{"formula": "TiTaMnRh", "sg": "P4mm", "xc": "DFT (r2SCAN)", "states at the Fermi level per eV per atom of its element (Ti 3d)": 0.72, "states at the Fermi level per eV per atom of its element (Ta 5d)": 0.78, "states at the Fermi level per eV per atom of its element (Mn 3d)": 0.41, "states at the Fermi level per eV per atom of its element (Rh 4d)": 0.81}
{"formula": "Y2ScAl6", "sg": "#191", "xc": "DFT (r2SCAN)", "states at the Fermi level per eV per atom of its element (Y 4d)": 0.61, "states at the Fermi level per eV per atom of its element (Sc 3d)": 0.75, "states at the Fermi level per eV per atom of its element (Al 3p)": 0.19}
{"formula": "TiIrPtZn", "sg": "#216", "xc": "DFT (r2SCAN)", "states at the Fermi level per eV per atom of its element (Ti 3d)": 0.92, "states at the Fermi level per eV per atom of its element (Ir 5d)": 0.83, "states at the Fermi level per eV per atom of its element (Pt 5d)": 0.73, "states at the Fermi level per eV per atom of its element (Zn 3d)": 0.009}
{"formula": "TaPd9Sb2", "sg": "#123", "xc": "DFT (r2SCAN)", "states at the Fermi level per eV per atom of its element (Ta 5d)": 0.66, "states at the Fermi level per eV per atom of its element (Pd 4d)": 0.48, "states at the Fermi level per eV per atom of its element (Sb 5s)": 0.059, "states at the Fermi level per eV per atom of its element (Sb 5p)": 1.15}
{"formula": "half-Heusler CaAuBi", "xc": "r²SCAN+rVV10", "states at the Fermi level per eV per atom of its element (Ca 3d)": 0.041, "states at the Fermi level per eV per atom of its element (Au 5d)": 0.011, "states at the Fermi level per eV per atom of its element (Bi 6s)": 0.017, "states at the Fermi level per eV per atom of its element (Bi 6p)": 0.092}
{"formula": "GaCr2Se4", "sg": "#227", "xc": "DFT (r2SCAN)", "states at the Fermi level per eV per atom of its element (Ga 4s)": 0.10, "states at the Fermi level per eV per atom of its element (Ga 4p)": 0.14, "states at the Fermi level per eV per atom of its element (Cr 3d)": 0.50, "states at the Fermi level per eV per atom of its element (Se 4p)": 0.13}
{"formula": "Y3Mg2Pt3In", "sg": "Amm2", "xc": "DFT (r2SCAN)", "states at the Fermi level per eV per atom of its element (Y 4d)": 1.02, "states at the Fermi level per eV per atom of its element (Pt 5d)": 0.18, "states at the Fermi level per eV per atom of its element (In 5s)": 0.053, "states at the Fermi level per eV per atom of its element (In 5p)": 0.79}
{"formula": "Hf4Rh5Pt", "sg": "#12", "xc": "DFT (r2SCAN)", "states at the Fermi level per eV per atom of its element (Hf 5d)": 0.28, "states at the Fermi level per eV per atom of its element (Rh 4d)": 0.26, "states at the Fermi level per eV per atom of its element (Pt 5d)": 0.14}
{"formula": "Rh6In2C", "sg": "#123", "xc": "DFT (r2SCAN)", "states at the Fermi level per eV per atom of its element (Rh 4d)": 1.11, "states at the Fermi level per eV per atom of its element (In 5s)": 0.20, "states at the Fermi level per eV per atom of its element (In 5p)": 0.12, "states at the Fermi level per eV per atom of its element (C 2p)": 0.14}
{"formula": "Zr4Ni3Pt", "sg": "Pmm2", "xc": "DFT (r2SCAN)", "states at the Fermi level per eV per atom of its element (Zr 4d)": 0.57, "states at the Fermi level per eV per atom of its element (Ni 3d)": 0.21, "states at the Fermi level per eV per atom of its element (Pt 5d)": 0.10}
{"formula": "Sc4PTe3", "sg": "#65", "xc": "DFT (r2SCAN)", "states at the Fermi level per eV per atom of its element (Sc 3d)": 0.86, "states at the Fermi level per eV per atom of its element (P 3p)": 0.028, "states at the Fermi level per eV per atom of its element (Te 5s)": 0.003, "states at the Fermi level per eV per atom of its element (Te 5p)": 0.061}
{"formula": "Nb7V", "sg": "I4/mmm", "xc": "DFT (r2SCAN)", "states at the Fermi level per eV per atom of its element (Nb 4d)": 1.06, "states at the Fermi level per eV per atom of its element (V 3d)": 1.14}
{"formula": "Ru2AlSb", "sg": "#225", "xc": "DFT (r2SCAN)", "states at the Fermi level per eV per atom of its element (Ru 4d)": 0.11, "states at the Fermi level per eV per atom of its element (Al 3p)": 0.032, "states at the Fermi level per eV per atom of its element (Sb 5s)": 0.039, "states at the Fermi level per eV per atom of its element (Sb 5p)": 0.028}
{"formula": "TiV2B2", "sg": "P4/mbm", "xc": "DFT (r2SCAN)", "states at the Fermi level per eV per atom of its element (Ti 3d)": 0.77, "states at the Fermi level per eV per atom of its element (V 3d)": 1.03, "states at the Fermi level per eV per atom of its element (B 2p)": 0.12}
{"formula": "MgFeIr4Ga2", "sg": "#123", "xc": "DFT (r2SCAN)", "states at the Fermi level per eV per atom of its element (Fe 3d)": 0.14, "states at the Fermi level per eV per atom of its element (Ir 5d)": 0.21, "states at the Fermi level per eV per atom of its element (Ga 4s)": 0.013, "states at the Fermi level per eV per atom of its element (Ga 4p)": 0.073}
{"formula": "LaPtSb", "sg": "#186", "xc": "r²SCAN+rVV10", "states at the Fermi level per eV per atom of its element (La 5d)": 0.35, "states at the Fermi level per eV per atom of its element (La 4f)": 0.032, "states at the Fermi level per eV per atom of its element (Pt 5d)": 0.055, "states at the Fermi level per eV per atom of its element (Sb 5s)": 0.005, "states at the Fermi level per eV per atom of its element (Sb 5p)": 0.078}
{"formula": "Sr13Al14", "sg": "#12", "xc": "DFT (r2SCAN)", "states at the Fermi level per eV per atom of its element (Sr 4d)": 0.36, "states at the Fermi level per eV per atom of its element (Al 3p)": 0.36}
{"formula": "TaRuAu", "sg": "I4mm", "xc": "DFT (r2SCAN)", "states at the Fermi level per eV per atom of its element (Ta 5d)": 0.032, "states at the Fermi level per eV per atom of its element (Ru 4d)": 0.19, "states at the Fermi level per eV per atom of its element (Au 5d)": 0.003}
{"formula": "Co3Pt12Zn", "sg": "#123", "xc": "DFT (r2SCAN)", "states at the Fermi level per eV per atom of its element (Co 3d)": 0.56, "states at the Fermi level per eV per atom of its element (Pt 5d)": 0.81, "states at the Fermi level per eV per atom of its element (Zn 3d)": 0.011}
{"formula": "CaBi2", "sg": "I41/amd", "xc": "r²SCAN+rVV10", "states at the Fermi level per eV per atom of its element (Ca 3d)": 0.13, "states at the Fermi level per eV per atom of its element (Bi 6s)": 0.025, "states at the Fermi level per eV per atom of its element (Bi 6p)": 0.33}
{"formula": "Sr2Au5Si3", "sg": "#72", "xc": "DFT (r2SCAN)", "states at the Fermi level per eV per atom of its element (Sr 4d)": 0.39, "states at the Fermi level per eV per atom of its element (Au 5d)": 0.10, "states at the Fermi level per eV per atom of its element (Si 3p)": 0.46}
{"formula": "AuZn11In", "sg": "#12", "xc": "DFT (r2SCAN)", "states at the Fermi level per eV per atom of its element (Au 5d)": 0.059, "states at the Fermi level per eV per atom of its element (Zn 3d)": 0.007, "states at the Fermi level per eV per atom of its element (In 5s)": 0.11, "states at the Fermi level per eV per atom of its element (In 5p)": 0.24}
{"formula": "SrPt6Ga12", "sg": "#166", "xc": "DFT (r2SCAN)", "states at the Fermi level per eV per atom of its element (Sr 4d)": 0.083, "states at the Fermi level per eV per atom of its element (Pt 5d)": 0.11, "states at the Fermi level per eV per atom of its element (Ga 4s)": 0.045, "states at the Fermi level per eV per atom of its element (Ga 4p)": 0.14}
{"formula": "Hf5SnSb2", "sg": "#140", "xc": "DFT (r2SCAN)", "states at the Fermi level per eV per atom of its element (Hf 5d)": 0.81, "states at the Fermi level per eV per atom of its element (Sn 5s)": 0.005, "states at the Fermi level per eV per atom of its element (Sn 5p)": 0.082, "states at the Fermi level per eV per atom of its element (Sb 5s)": 0.015, "states at the Fermi level per eV per atom of its element (Sb 5p)": 0.064}
{"formula": "Y8GeTe4S3", "sg": "#166", "xc": "r²SCAN+rVV10", "states at the Fermi level per eV per atom of its element (Y 4d)": 0.67, "states at the Fermi level per eV per atom of its element (Ge 4s)": 0.008, "states at the Fermi level per eV per atom of its element (Ge 4p)": 0.11, "states at the Fermi level per eV per atom of its element (Te 5s)": 0.006, "states at the Fermi level per eV per atom of its element (Te 5p)": 0.097, "states at the Fermi level per eV per atom of its element (S 3p)": 0.049}
{"formula": "YNbGe", "sg": "#129", "xc": "DFT (r2SCAN)", "states at the Fermi level per eV per atom of its element (Y 4d)": 0.36, "states at the Fermi level per eV per atom of its element (Nb 4d)": 0.49, "states at the Fermi level per eV per atom of its element (Ge 4s)": 0.005, "states at the Fermi level per eV per atom of its element (Ge 4p)": 0.073}
{"formula": "Sr6Au5", "sg": "#71", "xc": "DFT (r2SCAN)", "states at the Fermi level per eV per atom of its element (Sr 4d)": 0.87, "states at the Fermi level per eV per atom of its element (Au 5d)": 0.046}
{"formula": "CsYbSe2", "sg": "P63/mmc", "xc": "r²SCAN+rVV10", "states at the Fermi level per eV per atom of its element (Yb 5d)": 0.026, "states at the Fermi level per eV per atom of its element (Yb 4f)": 1.95, "states at the Fermi level per eV per atom of its element (Se 4p)": 0.47}
{"formula": "Rh2Pt3Sn", "sg": "#70", "xc": "DFT (r2SCAN)", "states at the Fermi level per eV per atom of its element (Rh 4d)": 1.37, "states at the Fermi level per eV per atom of its element (Pt 5d)": 0.74, "states at the Fermi level per eV per atom of its element (Sn 5s)": 0.055, "states at the Fermi level per eV per atom of its element (Sn 5p)": 0.17}
{"formula": "Zr2RhGe2", "sg": "#127", "xc": "DFT (r2SCAN)", "states at the Fermi level per eV per atom of its element (Zr 4d)": 0.75, "states at the Fermi level per eV per atom of its element (Rh 4d)": 0.64, "states at the Fermi level per eV per atom of its element (Ge 4s)": 0.019, "states at the Fermi level per eV per atom of its element (Ge 4p)": 0.10}
{"formula": "CoIr3", "sg": "#123", "xc": "DFT (r2SCAN)", "states at the Fermi level per eV per atom of its element (Co 3d)": 1.08, "states at the Fermi level per eV per atom of its element (Ir 5d)": 0.70}
{"formula": "La2Pt4GaGe3", "sg": "#115", "xc": "DFT (r2SCAN)", "states at the Fermi level per eV per atom of its element (La 5d)": 0.71, "states at the Fermi level per eV per atom of its element (La 4f)": 0.081, "states at the Fermi level per eV per atom of its element (Pt 5d)": 0.32, "states at the Fermi level per eV per atom of its element (Ga 4s)": 0.033, "states at the Fermi level per eV per atom of its element (Ga 4p)": 0.46, "states at the Fermi level per eV per atom of its element (Ge 4s)": 0.028}